Simulation summary

Task: estimate the HSE result for monoclinic Ag2F8Sb(0 1 0) surface (C2/m) (7.7 Å film).
Answer: density of states N(E) averaged over approximately E_F ± 0.2 eV 0.163 states/eV per atom

Task: estimate the r²SCAN result for a neutral vacancy on the O sublattice (site 2 of 2) in cubic BaO24Sr7Ti8 (Pm-3m) (40-atom cell).
Answer: mean outward displacement of first-shell atoms from the defect site 0.083 Å and largest host-atom relaxation distance 0.146 Å